{"compound": "Cr3Si-type Nb3Al", "system": "-1.5% [001] uniaxial strain, lateral dimensions fixed", "method": "rVV10", "electronic density of states near the Fermi level (within about 0.2 eV) [states/eV per atom]": 1.478}
{"compound": "CoPdSn2", "space_group": "P-3m1", "method": "rSCAN", "electronic density of states near the Fermi level (within about 0.2 eV) [states/eV per atom]": 0.538, "average v_F [10⁵ m/s]": 6.665}
{"compound": "Au4AgSn", "space_group": "C2/m", "method": "r2SCAN meta-GGA", "electronic density of states near the Fermi level (within about 0.2 eV) [states/eV per atom]": 0.238}
{"compound": "rhombohedral Ag4Pt", "space_group": "R-3m, No. 166", "method": "r2SCAN meta-GGA", "electronic density of states near the Fermi level (within about 0.2 eV) [states/eV per atom]": 0.301, "isotropic shear modulus μ (Hill approximation) [GPa]": 36.99, "isotropic Young's modulus in the Voigt–Reuss–Hill (VRH) scheme [GPa]": 101.4, "c11 [GPa]": 205.3, "c12 [GPa]": 109.3, "c13 [GPa]": 89.05}
{"compound": "WAu4", "space_group": "I4/m", "system": "+2% uniaxial strain along [100]", "method": "WC", "remark": "doubtful: the average over energy may be far from the value at the Fermi level itself, and can even change the other way", "electronic density of states near the Fermi level (within about 0.2 eV) [states/eV per atom]": 0.974}
{"compound": "Zr2Ti2C3N", "space_group": "R-3m", "method": "TPSS", "electronic density of states near the Fermi level (within about 0.2 eV) [states/eV per atom]": 0.241}
{"compound": "perovskite-type LaRh3B", "method": "r²SCAN+rVV10", "electronic density of states near the Fermi level (within about 0.2 eV) [states/eV per atom]": 0.709, "isotropic shear modulus μ (Hill approximation) [GPa]": 69.28, "isotropic Young's modulus in the Voigt–Reuss–Hill (VRH) scheme [GPa]": 184.6, "c11 [GPa]": 320.2, "c12 [GPa]": 115.7, "c44 [GPa]": 53.14}
{"compound": "Co2Ag2GaSb", "space_group": "P-6m2", "method": "MS1", "electronic density of states near the Fermi level (within about 0.2 eV) [states/eV per atom]": 0.658}